First-principles data

With DFT-r2SCAN, we obtain for K3NaCu2P2 in #6 a Bader volume averaged over K sites of 21.7 Å^3, a Bader volume averaged over Na sites of 11.7 Å^3, a Bader volume averaged over Cu sites of 22.4 Å^3 and a Bader volume averaged over P sites of 37.7 Å^3.

With DFT-r2SCAN, we obtain for TaCuZn2 in #99 a Bader volume averaged over Ta sites of 15.9 Å^3, a Bader volume averaged over Cu sites of 13.4 Å^3 and a Bader volume averaged over Zn sites of 13.7 Å^3.

With DFT-r2SCAN, we obtain for KAg3F4 in #223 a Bader volume averaged over K sites of 18.4 Å^3, a Bader volume averaged over Ag sites of 20.8 Å^3 and a Bader volume averaged over F sites of 13.9 Å^3.

Calculations on TlPdGaF6 in #149 with DFT-r2SCAN yield a Bader volume averaged over Tl sites of 32.0 Å^3, a Bader volume averaged over Pd sites of 15.8 Å^3, a Bader volume averaged over Ga sites of 6.5 Å^3 and a Bader volume averaged over F sites of 15.3 Å^3.

With r²SCAN+rVV10, we obtain for Y10C3Bi4 in #139 a Bader volume averaged over Y sites of 17.4 Å^3, a Bader volume averaged over C sites of 18.9 Å^3 and a Bader volume averaged over Bi sites of 47.0 Å^3.

Calculations on La3Ti2O7 in Fmmm with r²SCAN+U yield a Bader volume averaged over La sites of 19.1 Å^3, a Bader volume averaged over Ti sites of 7.5 Å^3 and a Bader volume averaged over O sites of 12.6 Å^3.

With DFT-r2SCAN, we obtain for ZrSnO4 in #88 a Bader volume averaged over Zr sites of 9.8 Å^3, a Bader volume averaged over Sn sites of 10.4 Å^3 and a Bader volume averaged over O sites of 12.1 Å^3.

Calculations on LaPd2SbAs in P4/nmm with DFT-r2SCAN yield a Bader volume averaged over La sites of 22.6 Å^3, a Bader volume averaged over Pd sites of 20.0 Å^3, a Bader volume averaged over Sb sites of 24.6 Å^3 and a Bader volume averaged over As sites of 19.7 Å^3.

With DFT-r2SCAN, we obtain for FeNi2 in #63 a Bader volume averaged over Fe sites of 10.9 Å^3 and a Bader volume averaged over Ni sites of 11.1 Å^3.

With r²SCAN+rVV10, we obtain for GaCr3VTe8 in #160 a Bader volume averaged over Ga sites of 18.5 Å^3, a Bader volume averaged over Cr sites of 12.2 Å^3, a Bader volume averaged over V sites of 12.0 Å^3 and a Bader volume averaged over Te sites of 35.1 Å^3.

With r²SCAN+rVV10, we obtain for C11H17N3O3 in #7 a Bader volume averaged over C sites of 7.7 Å^3, a Bader volume averaged over H sites of 5.8 Å^3, a Bader volume averaged over O sites of 17.2 Å^3 and a Bader volume averaged over N sites of 11.5 Å^3.

Calculations on RbLiNpS3 in Cmcm with r²SCAN+rVV10 yield a Bader volume averaged over Rb sites of 27.6 Å^3, a Bader volume averaged over Li sites of 3.3 Å^3, a Bader volume averaged over Np sites of 19.3 Å^3 and a Bader volume averaged over S sites of 33.3 Å^3.